Crystal	Space group	Functional	Formation energy [eV per atom]
Ag4Zn2SiGeSe4Te4	C2	r²SCAN	-0.32